DFT results

With HSE06 hybrid DFT, we obtain for In on the Al site (InAl) in BaCaCuAl (space group R3m) (1 in 7) a substitution energy E<sub>sub</sub> of -0.30 eV. With optPBE-vdW, we obtain for Ru on the Si site (RuSi) in Hf<sub>5</sub>Si<sub>3</sub> (space group P6<sub>3</sub>/mcm) (1 in 12) a substitution energy E<sub>sub</sub> of 1.29 eV. Calculations on Au on the Cd site (AuCd) (site 2 of 2) in Mg<sub>3</sub>Cd<sub>2</sub>HgS<sub>6</sub> (space group Cm) (1 in 6) with PET-OMat-S+D3(BJ) (machine-learned potential) yield a substitution energy E<sub>sub</sub> of 2.07 eV. With PET-OMat-S (machine-learned potential), we obtain for Re on the Mn site (ReMn) in manganese aluminum boride (Mn<sub>2</sub>AlB<sub>2</sub>) (space group P4/mbm) (1 in 12) a substitution energy E<sub>sub</sub> of 0.69 eV. Calculations on Re on the Mo site (ReMo) (12-fold site) in Mo<sub>3</sub>Al<sub>8</sub> (space group C2/m) (1 in 9) with r2SCAN+SOC (remark: doubtful: it includes the strain energy of another functional's geometry) yield a substitution energy E<sub>sub</sub> of 0.80 eV. With HSE06 hybrid DFT, we obtain for Ag on the Zn site (AgZn) in Sc<sub>4</sub>Ru<sub>2</sub>ZnGa (space group R-3m) (1 in 4) (remark: doubtful: it includes the strain energy of another functional's geometry) a substitution energy E<sub>sub</sub> of 0.35 eV. With GGA-PBEsol, we obtain for Nb substituting for Ti (12-fold site) in Ti2As (space group P31m) (1 in 18) a substitution energy E<sub>sub</sub> of 0.83 eV. With PET-OMat-S (machine-learned potential), we obtain for Sb on the Ag site (SbAg) (site 2 of 2) in AuAg<sub>2</sub>GeSe<sub>4</sub> (space group I-4) (1 in 8) a substitution energy E<sub>sub</sub> of -0.13 eV. With HSE06 hybrid DFT, we obtain for Bi substituting for Sn in Ti2Sn (space group P63/mmc) (1 in 12) a substitution energy E<sub>sub</sub> of 0.98 eV. With r2SCAN meta-GGA, we obtain for Sc on the Ca site (ScCa) in Ca<sub>2</sub>RhPt<sub>3</sub>Si<sub>4</sub> (space group C222) (1 in 6) a substitution energy E<sub>sub</sub> of -0.08 eV. Calculations on Au on the Ni site (AuNi) in TiNiAg (space group I4mm) (1 in 9) with r2SCAN+rVV10 yield a substitution energy E<sub>sub</sub> of 0.02 eV. With GGA-PBEsol, we obtain for Cu on the Pd site (CuPd) (site 2 of 3) in SrPd<sub>12</sub> (space group Immm) (1 in 24) (remark: doubtful: it relaxed to a cell whose proportions differ from the given one's by over 8%) a substitution energy E<sub>sub</sub> of -0.08 eV. Calculations on Sn on the Ga site (SnGa) (next to 8 Ga and 4 La) in LaScGa<sub>6</sub> (space group P4/mmm) (1 in 24) with GGA-PBEsol yield a substitution energy E<sub>sub</sub> of -0.02 eV. With r2SCAN+rVV10, we obtain for Pt on the Pd site (PtPd) in LaYPd<sub>2</sub> (space group P4/mmm) (1 in 16) a substitution energy E<sub>sub</sub> of -0.81 eV. With r2SCAN+SOC, we obtain for C on the N site (CN) (next to 3 Nb and 3 Zr) in ordered Hf<sub>0.5</sub>Zr<sub>0.5</sub>NbN<sub>2</sub> (space group P-6m2) (1 in 16) (remark: doubtful: it includes the strain energy of another functional's geometry) a substitution energy E<sub>sub</sub> of 1.45 eV. With PET-OMAD-S (machine-learned potential), we obtain for La on the Hf site (LaHf) (site 1 of 2) in Hf<sub>2</sub>ZrTaS<sub>8</sub> (space group P2/m) (1 in 4) (remark: doubtful: it includes the strain energy of another functional's geometry) a substitution energy E<sub>sub</sub> of 1.80 eV. Calculations on Al substituting for Si in TaIrSi (space group Pnma) (1 in 8) with HSE06 hybrid DFT yield a substitution energy E<sub>sub</sub> of 0.87 eV. With HSE06 hybrid DFT, we obtain for Cd on the Cu site (CdCu) in Zr<sub>2</sub>CuS<sub>4</sub> (space group I4<sub>1</sub>/amd) (1 in 4) (remark: doubtful: it includes the strain energy of another functional's geometry) a substitution energy E<sub>sub</sub> of 0.51 eV. Calculations on I on the S site (IS) (next to 1 Ag, 2 Y and 1 Zr) in YAgZrS<sub>4</sub> (space group Imma) (1 in 16) with DFT-LDA (remark: doubtful: it includes the strain energy of another functional's geometry) yield a substitution energy E<sub>sub</sub> of 0.50 eV. Calculations on Ge substituting for Sb (site 3 of 3) in Al8As5Sb3 (space group P1) (1 in 6) with GGA-PBEsol (remark: doubtful) yield a substitution energy E<sub>sub</sub> of 0.69 eV. With r2SCAN meta-GGA, we obtain for Sn on the B site (SnB) in boron nitride (BN) (space group F-43m) (1 in 27) a substitution energy E<sub>sub</sub> of 13.60 eV. Calculations on Te on the At site (TeAt) in GeBrAt (space group P3m1) (1 in 9) with HSE06 hybrid DFT (remark: doubtful: it includes the strain energy of another functional's geometry) yield a substitution energy E<sub>sub</sub> of 1.70 eV. With GGA-PBEsol, we obtain for Hg on the Ga site (HgGa) (next to 2 Ca, 8 Ga and 2 Ir) in CaIrGa<sub>4</sub> (space group Pmma) (1 in 16) a substitution energy E<sub>sub</sub> of 0.45 eV. Calculations on Mn on the Pt site (MnPt) in PtNiCu<sub>2</sub>Al<sub>6</sub> (space group Cm) (1 in 4) with SCAN+rVV10 (remark: doubtful: it includes the strain energy of another functional's geometry) yield a substitution energy E<sub>sub</sub> of 3.05 eV. Calculations on Gd on the La site (GdLa) (site 2 of 2) in La<sub>3</sub>Y<sub>12</sub>Sc (space group P4/mmm) (1 in 6) with GGA-PBEsol yield a substitution energy E<sub>sub</sub> of -0.09 eV. With GGA-PBEsol, we obtain for P on the N site (PN) (next to 3 Hf and 3 Mo) in HfZr<sub>2</sub>MoN<sub>4</sub> (space group P3m1) (1 in 16) (remark: doubtful: two programs disagree under PBEsol) a substitution energy E<sub>sub</sub> of 1.61 eV. Calculations on W on the Cr site (WCr) in CrPO<sub>5</sub> (space group Cc) (1 in 4) with r2SCAN meta-GGA yield a substitution energy E<sub>sub</sub> of -2.15 eV. Calculations on Bi on the Ta site (BiTa) in L12 TaCo<sub>3</sub> (space group Pm-3m) (1 in 8) with optB88-vdW (remark: doubtful: it includes the strain energy of another functional's geometry) yield a substitution energy E<sub>sub</sub> of 4.25 eV. Calculations on Se on the Te site (SeTe) in hexagonal palladium monotelluride (1 in 16) with PET-MAD-S 1.6 (machine-learned potential) yield a substitution energy E<sub>sub</sub> of 0.24 eV. Calculations on N on the O site (NO) in strontium lutetium oxide (SrLu<sub>2</sub>O<sub>4</sub>) (space group I4<sub>1</sub>/amd) (1 in 16) with MACE-MPA-0 (machine-learned potential) yield a substitution energy E<sub>sub</sub> of 5.02 eV. Calculations on Ga substituting for Si in BaSiP2O8 (space group C2/m) (1 in 4) with vdW-DF2 (remark: doubtful: it includes the strain energy of another functional's geometry) yield a substitution energy E<sub>sub</sub> of 4.10 eV. With DFT-LDA, we obtain for C on the S site (CS) in cubic cadmium sulfide (space group F-43m) (1 in 16) (remark: doubtful: it includes the strain energy of another functional's geometry) a substitution energy E<sub>sub</sub> of 6.73 eV.